Computed values

TiO2-II (Pbcn), neutral missing Ti atom (v(Ti)), 24-atom cell; r²SCAN; mean outward shift of the defect site's first shell of neighbours 0.149 Å; largest shift of a host atom 0.333 Å
HfNbS4 (P-3m1), neutral missing Nb atom (v(Nb)), 24-atom cell; PBE+D3(BJ); mean outward shift of the defect site's first shell of neighbours -0.019 Å; largest shift of a host atom 0.181 Å
AuCu2Sn (Amm2), neutral missing Au atom (v(Au)), 32-atom cell; PBE; mean outward shift of the defect site's first shell of neighbours -0.100 Å; largest shift of a host atom 0.370 Å
CdPbSSe (R3m), neutral missing S atom (v(S)), 28-atom cell; PBEsol; mean outward shift of the defect site's first shell of neighbours -0.053 Å; largest shift of a host atom 0.305 Å
InGaAlP3 (Cm), neutral missing Al atom (v(Al)), 36-atom cell; PBE; mean outward shift of the defect site's first shell of neighbours -0.091 Å; largest shift of a host atom 0.223 Å
Li2FeCl4 (Cmmm), neutral Fe-on-Li antisite, 28-atom cell; PBEsol; mean outward shift of the defect site's first shell of neighbours -0.071 Å; largest shift of a host atom 0.196 Å
ordered Ta0.25Nb0.75N (P-6m2), neutral missing Nb atom (v(Nb)) (site 1 of 2), 32-atom cell; PBEsol; mean outward shift of the defect site's first shell of neighbours 0.082 Å; largest shift of a host atom 0.146 Å
Ga2InP2As (Cm), neutral Ga-on-In antisite, 30-atom cell; PBEsol; mean outward shift of the defect site's first shell of neighbours -0.135 Å; largest shift of a host atom 0.139 Å